The ligand transfer F* + GaCl3 → Cl* + GaFCl2, which hands Cl to a top In atom (originally bonded to 3 O and 3 F) on fluorinated bixbyite In2O3(111), with 3.4 F per nm² (1.78 nm² cell) was studied in r2SCAN+rVV10, where its new Cl–In bond length in the product equals 2.62 Å.